Task: estimate the optB88-vdW//r2SCAN+rVV10 result for the reaction Hf(NEtMe)4 → HfC12H32N4(H)* (in which the surface's O-H bond parts, with what it took from the surface in brackets; Hf(NEtMe)4 = tetrakis(ethylmethylamido)hafnium) at a full inhibitor layer of acetic acid (bound by AcOH + OH* → C2H3O2* + H2O; 6.7 per nm²), less one molecule per cell, on amorphous HfO2 with 6.7 OH per nm² (1.19 nm² cell) (remark: not checked against measurements; crowded by its periodic images; one patch of a glass that a learned potential made).
Answer: barrier height measured from the adsorbed state 0.87 eV

Q: What does HSE06 on r2SCAN geometries give for a Ga atom (bonded to 4 O; 3.35 Å from the defect) at interstitial H (charge -1; as H on metal; nearest metals In at 1.7 Å, Ga at 2.5 Å, Ga at 2.6 Å, Zn at 3.2 Å and Ga at 3.3 Å) in a-In–Ga–Zn–O with cation ratio In:Ga:Zn = 2:2:1 (remark: such values missed their lab check; a learned potential made the glass; usually not the lowest form at this charge; includes a lasting rearrangement of the glass)?
A: The ⁷¹Ga quadrupolar coupling constant C_Q is -15.1 MHz.

Task: estimate the r2SCAN+rVV10//rev-vdW-DF2 result for Ta(NH2)I* dissociation to Ta(NH2)* + I* over ε-TaN(10-11) with N termination (remark: the same calculation in rev-vdW-DF2 missed its lab check).
Answer: E_TS − E_IS, with the adsorbed reactant as initial state 0.19 eV

Q: What does transition-state theory on rev-vdW-DF2//r2SCAN+rVV10 give for the reaction HfCl4 → HfCl3* + Cl* (dissociative adsorption) on unpassivated Pt(111) surface (1.07 nm² cell) (remark: r2SCAN+rVV10 missed its lab check on barriers; its electronic state is in doubt)?
A: The log10 k (s⁻¹) for barrier crossing from the adsorbed state, 100 °C is 8.2, the log10 k (s⁻¹) for barrier crossing from the adsorbed state, 200 °C is 9.1, the log10 k (s⁻¹) for barrier crossing from the adsorbed state, 300 °C is 9.7 and the log10 k (s⁻¹) for barrier crossing from the adsorbed state, 400 °C is 10.2.

Task: estimate the optB88-vdW//rev-vdW-DF2 result for the dissociation of adsorbed CH3CH2CH2CH2 into adsorbed CH3CH2CH2CH and H on the Al/Rh-terminated RhAl(110) surface (remark: the same calculation in rev-vdW-DF2 missed its lab check).
Answer: E_TS − E_IS, with the adsorbed reactant as initial state 0.79 eV

Q: What does ωB97M-V//ωB97X-D3(BJ) give for the gas-phase dissociation BMeEt⁺ → BMe + C2H5⁺ (remark: not checked against measurements)?
A: The ΔE of dissociation at 0 K is 5.15 eV.

Q: What does r2SCAN meta-GGA give for N at the [1-100](11-23) STGB in hcp Ru (tilt axis [1-100], boundary plane (11-23)) (most stable site, one solute atom per 0.83 nm²)?
A: The nearest Ru neighbour distance from the N solute is 1.98 Å, the QTAIM charge of the N solute is -1.05 e and the Voronoi cell volume of the N solute is 9.7 Å3.

Q: What does a mean-field microkinetic model on rev-vdW-DF2 (worse than guessing on published processes) give for the Ir(CH2CHCH2)(CO)3/SiH2Cl2 thermal ALD process for IrSi on Si-terminated IrSi(011) (b < a < c) (doses: 10 Pa for 2 s then 100 Pa for 10 s, with 5 s purges) (remark: this model missed its lab check; growth from the precursor alone may be false; the model has no sink for the precursor's carbon, so any that stays limits growth; unlimited, CVD-like growth from an endless supply of gas, off the film's composition, with solid C favoured)?
A: The net GPC (Ir, 300 °C) is 11 atoms/nm², the net GPC (Si, 300 °C) is 1.6 atoms/nm², the net GPC (Ir, 400 °C) is 610 atoms/nm² and the net GPC (Si, 400 °C) is 16 atoms/nm².

Task: estimate the r2SCAN meta-GGA result for a Zn atom (bonded to 4 O; 3.33 Å from the defect) at an O vacancy holding one H (charge -1; as H on metal; the missing O was bonded to 1 Ga and 3 Zn; nearest metals Zn at 1.5 Å, Zn at 1.6 Å, Zn at 1.8 Å, Zn at 2.0 Å and Zn at 3.3 Å) in non-crystalline Ga-Zn oxide of metal composition Ga:Zn = 1:2 (remark: not checked against measurements; a learned potential made the glass; metals trap two of the electrons, and in HSE06 such forms are almost never as stable as charge +1; without the cell's charged background, about 0.2 eV higher per unit of positive charge; with the core hole its sign may differ).
Answer: Zn 1s binding energy shift in the initial-state approximation, relative to the Zn mean in the pristine film -0.32 eV and Zn 1s binding energy shift in the initial-state approximation, relative to the same atom without the defect -0.13 eV

Q: What does r2SCAN ΔSCF on r2SCAN+rVV10 geometries give for a Hf atom (in Cl2Hf; bonded to 2 Cl, and to 2 O of the surface) of the adsorbed product of the step O-H* + O-HfCl3* → (O)2HfCl2* + HCl (earlier: HfCl4 binds at O-H and loses Cl as HCl) on Si(100)-(2×1) slab with one OH at the same end of every dimer in a row and one H at the opposite end (coverage 0.85 per nm²) (remark: not checked against measurements; the product may have lower forms; less sure for a transition metal in a compound)?
A: The Hf 4f7/2 CLS in the initial-state approximation, relative to Hf bonded to 4 Cl in an isolated HfCl4 molecule is -1.31 eV.

Task: estimate the r2SCAN meta-GGA result for a rhodium interstitial in alpha-Al2O3 (charge +3).
Answer: Bader partial charge q on one aluminum atom lying 1.1 Å from the defect center 2.48 e, average Bader charge of 3 O atoms 1.6 Å from the defect center -1.53 e, average Bader charge of 3 O atoms 2.7 Å from the defect center -1.69 e, average Bader charge of 3 O atoms 2.8 Å from the defect center -1.41 e, average Bader charge of 3 Al atoms 3.1 Å from the defect center 2.51 e and Bader partial charge q on one aluminum atom lying 3.4 Å from the defect center 2.49 e

Task: estimate the GGA-PBEsol result for Rh self-diffusion along the Σ9 (221)[1-10] symmetric tilt grain boundary in fcc Rh (remark: the same calculation in r2SCAN missed its lab check).
Answer: Rh vacancy migration energy along [1-10] 0.74 eV, Rh vacancy migration energy along [11-4] 0.74 eV, Rh self-interstitial migration energy along [1-10] 0.98 eV and Rh self-interstitial migration energy along [11-4] 1.22 eV

Q: What does transition-state theory on r2SCAN-D4//PBE0-D3(BJ) give for the gas-phase reaction Ir(allyl)(C2H4)2 + NH3 → Ir(NH2)(C2H4)2 + propene (remark: not checked against measurements; the saddle lies below the separated products; the barrier from the reactants' complex may be much higher)?
A: The log10 of the pseudo-first-order rate coefficient (s⁻¹) at 200 °C under 100 Pa of the co-reactant is -9.9, the log10 of the pseudo-first-order rate coefficient (s⁻¹) at 300 °C under 100 Pa of the co-reactant is -7.9 and the log10 of the pseudo-first-order rate coefficient (s⁻¹) at 400 °C under 100 Pa of the co-reactant is -6.5.

Q: What does PBEsol on HSE06 geometries give for the model's 10 Si atoms bonded to four O in the amorphous Al2SiO5 in a stack of Al2SiO5/GaN(0001) interface (remark: atoms' shifts narrowly missed their lab check; one small model of the interface; the frozen core made Si's shifts 12% too large in test molecules)?
A: The mean initial-state Si 2p core-level shift (CLS), referenced to the average BE inside the a-Al2SiO5 is -0.02 eV, the lowest initial-state shift ΔE_B of the Si 2p level relative to its mean in the interior of the amorphous Al2SiO5 is -0.86 eV and the maximum initial-state Si 2p core-level shift relative to the mean line inside the amorphous Al2SiO5 is 0.48 eV.

Task: estimate the r2SCAN+rVV10 result for the reaction Ga(CH3)3(g) → Ga(CH3)2* + CH3* (dissociative adsorption; Ga(CH3)2 goes to the N rest atom and CH3 to the Al adatom) at an adatom and the nearest rest atom (bare Al and bare N) on clean AlN(000-1) surface with aluminum adatoms in a (2×2) arrangement (1.00 nm² cell) (remark: this method missed its lab check on barriers).
Answer: ΔE‡ (from the adsorbed state) 0.13 eV, apparent activation energy (TS relative to the separated reactants) -2.80 eV and energy barrier of the reverse step 0.73 eV

Task: estimate the r2SCAN ΔSCF on r2SCAN+rVV10 geometries result for a Hf atom (in Cl3Hf; bonded to 3 Cl, and to 2 O of the surface) of the adsorbed product of the step O-H* + HfCl4 → O-HfCl3* + HCl on amorphous SiO2 surface with OH at an areal density of 4.1 nm⁻² (coverage 0.69 per nm²) (remark: its lab check passed, but had no case like this; one small patch, and a learned potential made the glass; the surface is metastable, as it has a lower form; its calibration, in a metal, may not carry over; the product may have lower forms; less sure for a transition metal in a compound).
Answer: hafnium 4f7/2 ionisation energy referred to the adsorbate-free surface's vacuum level after calibration against a single measured line 23.21 eV

Q: What does HSE06 hybrid DFT give for C-for-O substitution in a monoclinic ZrO2(010) stack with TiN(001) electrodes on both sides and 5.5 extra O per nm² (0.8 Å from the electrode's outer plane at interface 1, at a site bonded to 1 Ti + 2 Zr, 9.2×10¹³ per cm²) (remark: one site in one model; the defect moves or rebonds away from this site; includes another atom's leaving its site)?
A: The Bader electrons gained by the electrode from the defect is 0.78 and the Bader charge on C is -0.41 e.

Q: What does transition-state theory on r2SCAN+rVV10 give for MoOCl4 adsorbed on a-TiO2 slab with 4.1 surface OH per nm² (1.46 nm² cell) (remark: not checked against measurements; one patch of a glass that a learned potential made)?
A: The Arrhenius E_des for intact molecular desorption at 250 °C is 1.13 eV, the log10 A (s⁻¹), molecular desorption, 250 °C is 17.9, the log10 k_des (k_des in s⁻¹) for desorption of the intact molecule at 150 °C is 4.4, the log10 k_des (k_des in s⁻¹) for desorption of the intact molecule at 250 °C is 7.0, the log10 k_des (k_des in s⁻¹) for desorption of the intact molecule at 350 °C is 8.7 and the log10 k_des (k_des in s⁻¹) for desorption of the intact molecule at 450 °C is 9.9.

Q: What does GGA-PBEsol give for Ca/Zr co-doped zinc-blende GaN (25% Ca and 25% Zr, as fractions of cation sites) (stress-free, one quasi-random Ga24Ca12Zr12N48 cell) (remark: not checked against measurements)?
A: The energy relative to the wurtzite phase is 102.7 meV per formula unit.

Task: estimate the LAK on r2SCAN geometries result for a Ga atom (neighbours O at 1.83, 1.83 and 1.88 Å; nearest metal Ga at 3.14 Å; 1.73 Å from the defect) with the most spin in its sphere at an O vacancy (charge +1; the missing O was bonded to 2 Ga and 2 Zn; nearest metals Ga at 1.7 Å, Zn at 2.1 Å, Zn at 2.3 Å, Ga at 2.6 Å and Zn at 3.5 Å) in amorphous InGaZnO4 of low density (5.24 g/cm³) (remark: a learned potential made the glass; the structure isn't a minimum in HSE06; this form is never the stable one in HSE06).
Answer: atomic s spin population ρ_s in the PAW sphere 0.096 electrons, p-orbital spin population in the atom's PAW sphere 0.098 electrons and d-orbital spin population in the atom's PAW sphere 0.007 electrons

Task: estimate the B3LYP-D4/C-PCM with no outer waters result for aqueous [Nb(C6H6O7)(OH)3] (distorted octahedral, singlet, ligand bound by 1 alcohol O and 2 carboxyl O, protonated at carboxyl O ×2; ligand, in any protonation state: citrate).
Answer: O–H bond length for the most positively charged H 0.979 Å, vibrational zero-point energy 442.2 kJ/mol and coordination number of niobium 6

Task: estimate the HSE06 (relaxed in HSE06) result for the fluorine-on-oxygen substitutional defect in amorphous indium-gallium-zinc oxide (In:Ga:Zn molar ratio of 1:4:1) (at an O site originally bonded to Ga at 1.80 Å, Ga at 1.81 Å, Ga at 2.03 Å) (remark: a learned potential made the glass; not checked against measurements; one site in one model).
Answer: reaction energy ΔE for V_O (charge 0) + ½F2 → filled site (charge +1) with E_F at the conduction band minimum (negative if favourable) -3.48 eV and reaction energy ΔE for V_O (charge +2) + ½F2 → filled site (charge +1) with E_F at the conduction band minimum (negative if favourable) -5.84 eV

Q: What does transition-state theory on optB88-vdW//r2SCAN+rVV10 give for the reaction [CH2O]* + HfCp2Me2 → Me* + [CH2O]Hf(C5H5)2Me* (HfCp2Me2 = bis(cyclopentadienyl)dimethylhafnium) at a full inhibitor layer of trimethoxy(propyl)silane (bound by Si(nPr)(OMe)3 → SiC5H13O2* + CH2O* + ½ H2; 2.0 per nm²) on clean (110) facet of W (1.48 nm² cell, gas at 10 Pa) (remark: not checked against measurements; an unconfirmed saddle; the product can fall back, so it assumes a further step that takes 1 s; with estimated vibrations)?
A: The log10 of the net rate per site in s⁻¹ at 150 °C, ignoring competing reactions is -18.8, the log10 of the net rate per site in s⁻¹ at 250 °C, ignoring competing reactions is -18.3 and the log10 of the net rate per site in s⁻¹ at 350 °C, ignoring competing reactions is -18.0.

Task: estimate the PBEsol on r2SCAN+rVV10 geometries result for an isolated slab with 6 metal-atom layers built from bulk P42/nmc ZrO2 in the (110) orientation (indexed on a 3.6 × 3.6 × 5.2 Å cell, at -3% biaxial strain, bare) (remark: not checked against measurements; it may have no barrier to the lower form; only metastable).
Answer: surface energy per unit area (mean of both faces, relative to the equally strained crystal) 1.63 J/m^2, energy relative to the unstrained bulk monoclinic (P21/c) phase 566.2 meV per cation and unsigned vacuum potential jump ΔV_vac between opposite faces 0.00 eV

Q: What does r2SCAN ΔSCF give for an oxygen vacancy in rock-salt MgO (charge +2, atom: O with 6 Mg at 2.06 to 2.19 Å, 2.9 Å from the defect) (remark: such values missed their lab check)?
A: The ΔBE(O 1s) vs. defect-free bulk is 0.88 eV, the initial-state component of the oxygen 1s XPS chemical shift, referenced to the defect-free host is 1.01 eV and the ΔE_B(O 1s) due to final-state effects (vs. the pristine host) is -0.13 eV.

Task: estimate the r2SCAN meta-GGA result for Sb substitution for Si at the (111) TB in MnP-type NiSi (substituting for Si 1.1 Å from the boundary plane, one solute atom per 1.14 nm²) (remark: not checked against measurements).
Answer: E_seg relative to a substitutional site in bulk NiSi (negative if bound) -0.19 eV

Task: estimate the r2SCAN meta-GGA result for an O atom (bonded to 2 Ga and 1 Zn; 3.38 Å from the defect) at interstitial H (charge -1; as a hydroxyl; nearest metals Ga at 2.5 Å, Zn at 2.5 Å, Ga at 2.6 Å, In at 3.0 Å and Zn at 3.4 Å) in a-In–Ga–Zn–O with cation ratio In:Ga:Zn = 1:3:2 (remark: such values missed their lab check; a learned potential made the glass; metals trap two of the electrons, and in HSE06 such forms are almost never as stable as charge +1).
Answer: C_Q(¹⁷O) -6.41 MHz and EFG asymmetry parameter η 0.67

Q: What does LAK on r2SCAN geometries give for an O atom (bonded to 3 In; 2.46 Å from the defect) at an O vacancy holding two H (charge +2; as one H on metal and a hydroxyl; the missing O was bonded to 4 In; nearest metals In at 2.1 Å, In at 2.2 Å, In at 2.3 Å, In at 2.7 Å and In at 3.6 Å) in a-In–Ga–Zn–O with cation ratio In:Ga:Zn = 4:1:1 (remark: such values missed their lab check; a learned potential made the glass; includes a lasting rearrangement of the glass)?
A: The C_Q(¹⁷O) is 4.96 MHz.

Q: What does detailed balance with unit sticking on r2SCAN+rVV10//rev-vdW-DF2 give for atomic Cl adsorbed on Si-terminated TiSi(210) (axes b < c < a) (remark: the same calculation in rev-vdW-DF2 missed its lab check on binding energies)?
A: The log10(k_des/s⁻¹) at 200 °C is -25.6, the log10(k_des/s⁻¹) at 300 °C is -18.7 and the log10(k_des/s⁻¹) at 400 °C is -13.8.

Q: What does RPBE//r2SCAN+rVV10 give for the reaction H2S → SH* + H* (dissociative adsorption) on Mo(110), with half a layer of O in threefold hollows (2×1) (1.12 nm² cell) (remark: not checked against measurements)?
A: The pre-reaction adsorption energy, negative when bound is -0.11 eV, the energy change on going from the separated reactants to the product is -0.47 eV and the best-site reaction energy, separated reactants to product (best of the sites found) is -1.02 eV.

Q: What does DD-PBE0 give for substitutional F on the O site in amorphous In-Zn-O (In:Zn = 2:1) (at an O site originally bonded to In at 2.09 Å, In at 2.09 Å, In at 2.12 Å) (remark: a learned potential made the glass; not checked against measurements; one site in one model)?
A: The reaction energy ΔE for V_O (charge 0) + ½F2 → filled site (charge +1) with E_F at the conduction band minimum (negative if favourable) is -4.17 eV and the reaction energy ΔE for V_O (charge +2) + ½F2 → filled site (charge +1) with E_F at the conduction band minimum (negative if favourable) is -3.60 eV.

Task: estimate the r2SCAN ΔSCF on HSE06 geometries result for an O atom (bonded to 1 Ga at 1.80 Å, 1 Zn at 1.95 Å and 1 In at 2.14 Å; 3.0 Å from the defect's centre; 1.7 Å into the amorphous In3GaZn2O8 from the interface) at an O vacancy with added F (charge +1; 0.6 Å into the amorphous In3GaZn2O8 from the interface) in a stack of bilayer of a-HfO2 on top of a-In3GaZn2O8 (remark: atoms' shifts narrowly missed their lab check; one small model of the interface; includes a wider rearrangement of the stack).
Answer: O 1s chemical shift from the average binding energy in the bulk-like region of the amorphous In3GaZn2O8 in the absence of the defect 0.33 eV